Calculated properties

Q: What does r²SCAN + transition-state theory with a kT/h prefactor give for a regular Sn-O bond near the interface of amorphous SiO2 on rutile SnO2(101) (0.8 Å into the rutile SnO2 from interface 1, total charge 0, reaction: Sn-O + H2 → Sn-H + H-O) (remark: one path at one site in one model; the bonds that change differ from those named; not checked against measurements)?
A: The decadic logarithm of the forward rate constant in 1/s, corrected for zero-point energy, at 125 °C is 5.6, the decadic logarithm of the forward rate constant in 1/s, corrected for zero-point energy, at 400 °C is 8.8, the zero-point-corrected log10 of the reverse reaction rate in s⁻¹ at 125 °C is -5.1 and the zero-point-corrected log10 of the reverse reaction rate in s⁻¹ at 400 °C is 2.5.

Q: What does r²SCAN+rVV10 give for the reaction O-SnMe(NMe2)2* + NH3 → O-SnMe(NH2)(NMe2)* + HNMe2 (co-reactant's ligand exchange; following O-H* + SnMe(NMe2)3 → O-SnMe(NMe2)2* + HNMe2; the grafted Sn is bonded to one O of the surface) on α-cristobalite SiO2(101) with a single-silanol density of 4.9 nm⁻² (simulation box cross-sectional area: 1.63 nm2) (remark: so low a frequency is only rough)?
A: The lower bound on the imaginary frequency of the transition state is 135 cm^-1.

Task: estimate the DD-PBE0 result for interstitial H in amorphous Ga-Sn oxide (Ga:Sn = 1:1) (remark: a learned potential made the glass; not checked against measurements; in r2SCAN it would probably ionise first at some sites).
Answer: σ(Ea,min) over sites for a single metal-to-metal H hop, q = -1 0.64 eV

Task: estimate the DFT-r2SCAN result for interstitial oxygen near the interface between amorphous ZrO2 and the underlying amorphous Al2O3 (4.3 Å into the amorphous ZrO2 from interface 1, bonded to 1 O + 2 Zr at charge +2, bonded to 3 Zr at charge -2, Fermi level at the VBM of amorphous ZrO2, against O2 molecules) (remark: one site in one model; includes a wider rearrangement of the stack; the defect moves or rebonds away from this site; its depth differs with its charge; not checked against measurements).
Answer: defect formation energy in charge state +2 -0.08 eV

Q: What does PBE0-D3(BJ)/SMD//B3LYP-D4 give for HO2⁻-mediated Ge–Ge bond oxidation of the Ge model cluster GeH2(GeH3)–GeH3 in water (oxidation in a single elementary step, 1 molar etchant, 4 more waters included explicitly) (remark: this method missed its lab check; ωB97M-V's barriers for Ge and SiGe are far above those from measured etch rates)?
A: The ΔG‡ at 25 °C (maximum rise in G from the reactants or any prior minimum) is 111.9 kJ mol⁻¹ and the decadic logarithm of the Eyring–Polanyi rate per bond in s⁻¹ at 25 °C with etchant at 1 mol dm⁻³ is -6.8.

Task: estimate the r²SCAN ΔSCF on r²SCAN+rVV10 geometries result for a surface Si atom (bonded to 3 N, and to Cl of the adsorbate; 0.3 Å below the adsorbate-free surface's top heavy atom; one of 2 alike) beside intact adsorbed SiHCl3 on beta-Si3N4 (0001) (clean surface) (surface concentration Γ = 0.67 nm⁻²) (remark: its lab check passed, but had no case like this; the surface is metastable, as it has a lower form; at best metastable, as a reacted form is lower).
Answer: Si 2p3/2 BE (vs. E_vac of the adsorbate-free surface, one-point calibration to experiment) 107.07 eV, Si 2p3/2 chemical shift referenced to the substrate's own Si 2p3/2 line 0.26 eV, initial-state contribution to the Si 2p3/2 core-level shift relative to the substrate peak 0.28 eV and final-state contribution to the Si 2p3/2 core-level shift relative to the substrate peak -0.02 eV

Task: estimate the RPBE on rescaled rev-vdW-DF2 geometries result for Mo_Ti in TiSi(210) (Si/Ti-terminated, site depth 5.1 Å) (axes labelled so that b < c < a) (remark: the same calculation in rev-vdW-DF2 missed its lab check on pure metals).
Answer: substitution energy of Mo for Ti relative to bulk Mo and bulk Ti 0.86 eV

Task: estimate the binary-encounter-Bethe (BEB) theory on G0W0 levels//ωB97X-D3(BJ) result for gaseous Ga(NH2) (name: amidogallium) (remark: not checked against measurements).
Answer: total electron ionization cross section at 10 eV 0.258 Å², total electron ionization cross section at 12 eV 0.889 Å², total electron ionization cross section at 15 eV 1.73 Å², total electron ionization cross section at 20 eV 3.10 Å², total electron ionization cross section at 30 eV 4.80 Å² and total electron ionization cross section at 50 eV 6.17 Å²

Q: What does ωB97M-V/SMD//B3LYP-D4 give for the aqueous oxidation of the Si-Ge bond of SiH2-Ge on an edge of a ten-atom cage cut from silicon and capped with H, as on a (100) face, with Si elsewhere (a cluster model of SiGe) by HO2⁻ (3 further explicit waters, etchant at 1 mol/L, multistep oxidation) (remark: this method missed its lab check; ωB97M-V's barriers for Ge and SiGe are far above those from measured etch rates)?
A: The gas-phase electronic energy component of the Gibbs free energy of activation at 25 °C is -122.9 kJ mol⁻¹, the contribution of implicit solvation to the free energy of activation at 25 °C is 111.2 kJ mol⁻¹, the ΔZPVE term in ΔG‡ (25 °C) is 4.2 kJ mol⁻¹, the finite-temperature enthalpy correction to the Gibbs free energy barrier (without ZPVE) at 25 °C is 2.0 kJ mol⁻¹ and the contribution of the entropy of activation to ΔG‡ at 25 °C (−TΔS‡) is 51.3 kJ mol⁻¹.

Q: What does DFT-r2SCAN give for an O atom (bonded to 1 In, 1 Ga and 1 Zn; 2.83 Å from the defect) at an O vacancy holding two H (charge 0; as two H on metals; the missing O was bonded to 3 Ga and 1 Zn; nearest metals Ga at 1.7 Å, Ga at 2.0 Å, Ga at 2.4 Å, Zn at 2.7 Å and Ga at 3.5 Å) in a-In–Ga–Zn–O with cation ratio In:Ga:Zn = 1:4:1 (remark: not checked against measurements; a learned potential made the glass; with the core hole its sign may differ)?
A: The O 1s binding energy shift in the initial-state approximation, relative to the O mean in the pristine film is 0.05 eV and the initial-state O 1s core-level binding energy shift relative to the same atom in the defect-free structure is -0.01 eV.

Task: estimate the DFT-HSE06 result for a nearest-neighbor S_N–Vac_B pair in zinc-blende boron nitride (charge +1, spin 1/2, about Cs symmetry, nucleus: B with 4 N at 1.53 to 1.56 Å, 1.53 Å from the atom with the most spin, mean of 2 alike) (remark: may be spin-contaminated; in a test radical the isotropic part was over 25% off the all-electron value).
Answer: smallest-magnitude ¹¹B A-tensor principal component -13.4 MHz, intermediate-magnitude principal value of the ¹¹B hyperfine tensor -19.1 MHz, largest-magnitude principal value of the ¹¹B hyperfine tensor -21.0 MHz and core polarisation term of the ¹¹B isotropic HFCC 1.88 MHz

Q: What does PBE0-D3(BJ)//ωB97X-D3(BJ) give for the gas-phase dissociative ionization e⁻ + Ru(NMe2)3 → Ru(NMe2)2 + NMe2⁺ (rearranged) + 2 e⁻ (remark: not checked against measurements)?
A: The Eth (thermochemical, 0 K) is 8.87 eV.

Q: What does PBEsol on r²SCAN+rVV10 geometries give for (0001)-oriented wurtzite Al0.67Sc0.33N between shorted (111)-oriented platinum electrodes (8 cation planes thick, ordered alloy with zigzag chains of the rarer cation, fcc Pt strained to fit the film, abrupt single-domain model, with W in place of the metal of the electrode's first plane at its top interface, at the bottom electrode) (remark: the same calculation in r2SCAN+rVV10 missed its lab check; an electrode reconstructed; includes any change in the interface's bonding)?
A: The switching-induced shift of the electron injection barrier (P away from minus toward the electrode) is -0.45 eV.

Q: What does a mean-field microkinetic model on optB88-vdW//rev-vdW-DF2 (worse than guessing on published processes) give for thermal ALD of PtSi on Si-terminated PtSi(011) (axes b < a < c) from Pt(CH2CHCH2)2, then Si3H8 (doses: 10 Pa for 2 s then 100 Pa for 10 s, with 5 s purges) (remark: this model missed its lab check; growth from the precursor alone may be false; the model has no sink for the precursor's carbon, so any that stays limits growth; no sign that the precursor is stable; saturation is unsure, as dense layers rebuild the surface; near this end, a gap in growth may be false, as a full layer can jam in the model)?
A: The maximum deposition temperature within the ALD window, scanned from 50 to 400 °C is 150 °C.

Q: What does r²SCAN+rVV10 give for the etch step (*As)2(*AsBr)InBr → the surface without it + InBr(g) (InBr leaving; once the site has reacted with 1 Br2) on bare In0.5Ga0.5As(110) (1.46 nm² cell) (remark: it's only for a move to another site; the alloy is an ordered stand-in; the saddle may be that of another motion)?
A: The In–As separation at the saddle point (shortest of 3 bonds broken in the reaction) is 2.99 Å, the length of the longest of 3 scissile In-As bonds in the transition-state geometry is 5.50 Å and the lower bound on the imaginary frequency of the transition state is 68 cm^-1.

Task: estimate the PBEsol ΔSCF on r²SCAN+rVV10 geometries result for an O atom (bonded to C) of intact adsorbed CO2 on aminated monoclinic HfO2(001), with 3.8 bridging NH2 and 3.8 bridging OH per nm² (coverage 0.95 per nm²) (remark: its lab check passed, but had no case like this; the surface is metastable, as it has a lower form; at best metastable, as a reacted form is lower).
Answer: O 1s BE (vs. E_vac of the adsorbate-free surface, one-point calibration to experiment) 535.70 eV and O 1s chemical shift referenced to the substrate's own O 1s line 0.89 eV